Computed values

Calculations on CuFr5O2Po (#123) with DFT-r2SCAN yield a lowest Γ-point phonon frequency excluding acoustic modes (imaginary reported as negative) of 26.44 cm⁻¹.
Calculations on Tl2PtBr5F (I4mm) with DFT-PBEsol yield a lowest Γ-point phonon frequency excluding acoustic modes (imaginary reported as negative) of -32.20 cm⁻¹.
Calculations on Al3TaTi2 (#65) with DFT-PBEsol yield a lowest Γ-point phonon frequency excluding acoustic modes (imaginary reported as negative) of 190.7 cm⁻¹.
Calculations on Ba4ZnCd (Cmmm) (-3% biaxial strain in the (001) plane) with DFT-HSE06 yield a lowest Γ-point phonon frequency excluding acoustic modes (imaginary reported as negative) of 29.73 cm⁻¹.
Calculations on GeS2 (P3121) with DFT-HSE06 yield a lowest Γ-point phonon frequency excluding acoustic modes (imaginary reported as negative) of 52.26 cm⁻¹.
With DFT-PBEsol, we obtain for orthorhombic BeN2Si (#33) (ε_biax = -1.6% in the (001) plane) a lowest Γ-point phonon frequency excluding acoustic modes (imaginary reported as negative) of 285.6 cm⁻¹, a mean electronic dielectric constant ε∞ of 4.594 and a n∞ (orientational average) of 2.143.
With PET-OMAD-S (machine-learned potential), we obtain for BaCdO8W2 (#119) a lowest Γ-point phonon frequency excluding acoustic modes (imaginary reported as negative) of -117.9 cm⁻¹.
Calculations on La2PtZn (#38) with PET-OMAD-S (machine-learned potential) (remark: doubtful: it relaxed to a cell whose proportions differ from the given one's by over 8%) yield a lowest Γ-point phonon frequency excluding acoustic modes (imaginary reported as negative) of 66.17 cm⁻¹.